Simulation summary

[optB88-vdW//rev-vdW-DF2] Si3H8 on Si-terminated NbSi2(10-12) with 13.7 preadsorbed Si atoms per nm², cell cross-section 1.53 nm^2 (remark: the same calculation in rev-vdW-DF2 missed its lab check on clean surfaces; an adsorbed state may be short-lived; it may split as it lands; the layer has a lower arrangement that the search missed; it binds differently on the clean surface): ΔE_ads relative to the clean surface (positive = weaker adsorption) = 0.41 eV
[rev-vdW-DF2] MoH2Cp2 adsorbed on Mo(321) precovered with 10.8 H per nm², 1.67 nm² cell (remark: this method missed its lab check on clean surfaces; an adsorbate's ring lies on the surface, and has nearly left its metal; it may split as it lands): ΔE_ads relative to the clean surface (positive = weaker adsorption) = 1.42 eV
[optB88-vdW//rev-vdW-DF2] O2 on chd-precovered Ru(10-15) (1.2 chd/nm²), 1.69 nm² cell, chd: 1,3-cyclohexadiene (remark: the same calculation in rev-vdW-DF2 missed its lab check on clean surfaces; an adsorbed state may be short-lived; it may split as it lands; the clean surface's cell may differ in width): ΔE_ads relative to the clean surface (positive = weaker adsorption) = 0.15 eV
[RPBE//rev-vdW-DF2] SiH3SiHSiH3 adsorbed on Ru/Si-terminated CsCl-type RuSi(110) precovered with 2.1 tmm per nm², 0.97 nm² cell, tmm: trimethylenemethane (remark: the same calculation in rev-vdW-DF2 missed its lab check on clean surfaces; the surface itself rearranges; a bond is so stretched that an adsorbate may be little more than its pieces; the layer rearranges into a higher form than its reference, and a lower one may exist; an adsorbed state may be short-lived): ΔE_ads relative to the clean surface (positive = weaker adsorption) = 0.84 eV
[RPBE//rev-vdW-DF2] SiH2I2* on Si-precovered Ni-terminated δ-Ni2Si(100) (cell axes ordered b < a < c, 13.4 Si per nm²), cell cross-section 1.05 nm^2 (remark: the same calculation in rev-vdW-DF2 missed its lab check on clean surfaces; an adsorbate has partly split; an adsorbed state may be short-lived; it may split as it lands; it binds differently on the clean surface): ΔE_ads relative to the clean surface (positive = weaker adsorption) = 1.64 eV
[rev-vdW-DF2] SiH3SiH2SiH2 adsorbed on Co/Si-terminated CoSi(100) precovered with 3.2 Me-amd per nm², 1.56 nm² cell, Me-amd: N,N'-dimethylacetamidinate (remark: this method missed its lab check on clean surfaces; an adsorbate has partly split; an adsorbed state may be short-lived; the layer has a lower arrangement that the search missed; the clean surface was searched harder than the layer; the clean surface's cell may differ in width): ΔE_ads relative to the clean surface (positive = weaker adsorption) = 2.73 eV
[RPBE//rev-vdW-DF2] SiHCl3 adsorbed on the Si-terminated Mo3Si(110) surface pre-covered by 5.9 I nm⁻², cell cross-section 1.35 nm^2 (remark: the same calculation in rev-vdW-DF2 missed its lab check on clean surfaces; it binds differently on the clean surface): ΔE_ads relative to the clean surface (positive = weaker adsorption) = -0.05 eV
[r²SCAN+rVV10//rev-vdW-DF2] AlH(CH3)2 adsorbed on the Al/Ir-terminated (110) surface of IrAl precovered with Al at 3.9 nm⁻², cell cross-section 1.02 nm^2 (remark: the same calculation in rev-vdW-DF2 missed its lab check on clean surfaces; it may split as it lands; a bond is so stretched that an adsorbate may be little more than its pieces; the clean surface was searched harder than the layer): ΔE_ads relative to the clean surface (positive = weaker adsorption) = 1.18 eV
[r²SCAN+rVV10//rev-vdW-DF2] Al(CH3CH(CH2)CH3)3 adsorbed on Al/Ni-terminated NiAl(110) precovered with 1.2 iPr-amd per nm², 1.64 nm² cell, iPr-amd: N,N'-diisopropylacetamidinate (remark: the same calculation in rev-vdW-DF2 missed its lab check on clean surfaces; it may split as it lands; an adsorbed state may be short-lived; it binds differently on the clean surface): ΔE_ads relative to the clean surface (positive = weaker adsorption) = 0.73 eV
[RPBE//rev-vdW-DF2] SiH3SiHSiH3/IrSi(011) (b < a < c setting, Si-terminated) with 8.9 Cl/nm² preadsorbed, cell cross-section 1.57 nm^2 (remark: the same calculation in rev-vdW-DF2 missed its lab check on clean surfaces; the layer rearranges into a higher form than its reference, and a lower one may exist; an adsorbate has partly split; an adsorbed state may be short-lived): ΔE_ads relative to the clean surface (positive = weaker adsorption) = 2.64 eV
[optB88-vdW//rev-vdW-DF2] PtCl2(CO)2 on Si-terminated PtSi(011) (cell axes b < a < c) pre-covered with 15.8 Si/nm², cell cross-section 1.58 nm^2 (remark: the same calculation in rev-vdW-DF2 missed its lab check on clean surfaces; the surface itself rearranges; an adsorbed state may be short-lived; a pose with a barely broken bond is lower; it may split as it lands; the search may have missed a lower arrangement of the layer; the clean surface was searched harder than the layer): ΔE_ads relative to the clean surface (positive = weaker adsorption) = 0.12 eV
[r²SCAN+rVV10//rev-vdW-DF2] SiHCl2 on Si-terminated tetragonal WSi2(112) with 6.4 preadsorbed Br atoms per nm², cell cross-section 1.24 nm^2 (remark: the same calculation in rev-vdW-DF2 missed its lab check on clean surfaces; the surface itself rearranges; the layer rearranges into a higher form than its reference, and a lower one may exist; an adsorbed state may be short-lived; the layer has a lower arrangement that the search missed): ΔE_ads relative to the clean surface (positive = weaker adsorption) = 1.17 eV